Calculated properties

Within transition-state theory on HSE06-D3(BJ)//r2SCAN+rVV10, the reaction Ru(C5H5)Et(CO)2* + H2 → RuH(C5H5)(CO)2* + C2H6 on amorphous Si3N4 with 4.3 NH2 and 4.3 NH per nm², carrying the product of RuCpEt(CO)2 → RuC9H10O2* (with new covalent bonds) (1.16 nm² cell, gas at 10 Pa) (remark: not checked against measurements; a higher saddle may lie on the way; an approximate top, which may be no true saddle; its edge-sharing tetrahedra may be unusually reactive; one patch of a glass that a learned potential made; the adsorbed and transition states count from slightly different forms of the surface; the reference surface relaxed to a lower form; the slab has a lower form; with estimated vibrations) is found to have a base-10 logarithm of the unimolecular rate constant from the adsorbed state in s⁻¹ at 250 °C of -7.5.